Computed values

DFT (r2SCAN) run on CrNbHfN3 (space group P3m1) (remark: not the ground state) finished: near-Fermi-level density of states (DOS, window half-width ≈ 0.4 eV) = 0.320 states/eV per atom, largest on-site spin moment = 2.545 μ_B
revPBE run on AuCu5Sn6 (space group P-3m1) finished: near-Fermi-level density of states (DOS, window half-width ≈ 0.4 eV) = 0.312 states/eV per atom
DFT (r2SCAN) run on W2Mo2BP (space group P2_1), +1.5% [100] uniaxial strain finished: near-Fermi-level density of states (DOS, window half-width ≈ 0.4 eV) = 0.502 states/eV per atom, E_strain = 3.534 meV per atom, axial stress under uniaxial loading (tensile positive) = 5.314 GPa
TPSS run on V4InC3 (space group P6_3/mmc), (0001) biaxial strain, ε = +4.5% finished: near-Fermi-level density of states (DOS, window half-width ≈ 0.4 eV) = 0.701 states/eV per atom
DFT (r2SCAN) run on Co2SnSi (space group Imm2), (100) biaxial strain, ε = -3% finished: near-Fermi-level density of states (DOS, window half-width ≈ 0.4 eV) = 0.523 states/eV per atom
WC run on Ti2CoNiSi2 (space group P21/m) (remark: doubtful: the average over energy may be far from the value at the Fermi level itself, and can even change the other way) finished: near-Fermi-level density of states (DOS, window half-width ≈ 0.4 eV) = 0.723 states/eV per atom
r²SCAN+rVV10 run on Hf5ZrCN5 (space group Cm), -2.4% uniaxial strain along [001] finished: near-Fermi-level density of states (DOS, window half-width ≈ 0.4 eV) = 0.269 states/eV per atom
DFT (r2SCAN) run on TiWCo4 (space group Pmma) finished: near-Fermi-level density of states (DOS, window half-width ≈ 0.4 eV) = 1.045 states/eV per atom, DOS spin polarization near E_F = -21.64 %, largest on-site spin moment = 1.649 μ_B
DFT-PBE run on Ti2TaNi2Al11 (space group P4mm), under biaxial strain of +3% in the (100) plane, other dimensions fixed finished: near-Fermi-level density of states (DOS, window half-width ≈ 0.4 eV) = 0.432 states/eV per atom, E_strain = 20.43 meV per atom, half-trace of the in-plane stress tensor (compression negative) = 6.884 GPa
LDA (VWN) run on Ti3Nb3Al2C4 (space group P3m1) finished: near-Fermi-level density of states (DOS, window half-width ≈ 0.4 eV) = 0.363 states/eV per atom
DFT-PBEsol run on Ta5Nb5Ge6 (space group Cm), under +3.6% shear between [010] and [100] finished: near-Fermi-level density of states (DOS, window half-width ≈ 0.4 eV) = 0.401 states/eV per atom, E_strain = 9.317 meV per atom, τ_shear = 5.024 GPa
DFT-PBEsol run on PtSn3P2 (space group P1), -2.4% biaxial strain in the (001) plane, other dimensions held finished: near-Fermi-level density of states (DOS, window half-width ≈ 0.4 eV) = 0.149 states/eV per atom, E_strain = 18.28 meV per atom, half-trace of the in-plane stress tensor (compression negative) = -5.766 GPa
rSCAN run on SrHfAu8Sb4 (space group C2/m) finished: near-Fermi-level density of states (DOS, window half-width ≈ 0.4 eV) = 0.377 states/eV per atom
DFT-PBE run on NbIrGe (space group Pnma) finished: near-Fermi-level density of states (DOS, window half-width ≈ 0.4 eV) = 0.488 states/eV per atom
DFT-PBEsol run on HfNbV2S8 (space group P2/m) (remark: doubtful: the cells may be in different spin or electronic states, so their differences needn't come from the stated change) finished: near-Fermi-level density of states (DOS, window half-width ≈ 0.4 eV) = 0.615 states/eV per atom
WC run on Mg2Cu (space group Fddd), +2% [010] uniaxial strain finished: near-Fermi-level density of states (DOS, window half-width ≈ 0.4 eV) = 0.348 states/eV per atom
DFT (r2SCAN) run on Nb4C3N (space group Fmm2) finished: near-Fermi-level density of states (DOS, window half-width ≈ 0.4 eV) = 0.622 states/eV per atom
r²SCAN+D3(BJ) run on Sn4S3Se4Te (space group P3m1), +3% strain along [0001], no Poisson relaxation finished: near-Fermi-level density of states (DOS, window half-width ≈ 0.4 eV) = 0.117 states/eV per atom, E_strain = 1.655 meV per atom, axial stress under uniaxial loading (tensile positive) = 0.694 GPa
MS2 run on W5Mo2N7 (space group P-6m2), +2% strain along [0001], no Poisson relaxation finished: near-Fermi-level density of states (DOS, window half-width ≈ 0.4 eV) = 0.537 states/eV per atom
DFT-PBEsol run on W3N8 (space group Cmmm), (100) biaxial strain, ε = +1% finished: near-Fermi-level density of states (DOS, window half-width ≈ 0.4 eV) = 0.791 states/eV per atom
DFT-PBE run on CoNi3Si8 (space group Pmmm) (remark: doubtful) finished: near-Fermi-level density of states (DOS, window half-width ≈ 0.4 eV) = 0.180 states/eV per atom
DFT-PBE run on Li2Pt7Pd7 (space group Cm), (010) biaxial strain, ε = -0.8% finished: near-Fermi-level density of states (DOS, window half-width ≈ 0.4 eV) = 1.071 states/eV per atom, E_strain = 2.091 meV per atom, half-trace of the in-plane stress tensor (compression negative) = -2.460 GPa
DFT (LDA) run on FeTe (space group Cmme), (001) biaxial strain, ε = +2.4% finished: near-Fermi-level density of states (DOS, window half-width ≈ 0.4 eV) = 0.873 states/eV per atom, largest on-site spin moment = 1.708 μ_B; vs observed: unstrained FeTe (P4/nmm): ordered moment 2 μB (for Fe)
optB88-vdW run on VSnTe4 (space group P3m1), FM state finished: near-Fermi-level density of states (DOS, window half-width ≈ 0.4 eV) = 0.776 states/eV per atom, DOS spin polarization near E_F = 44.86 %, largest on-site spin moment = 1.614 μ_B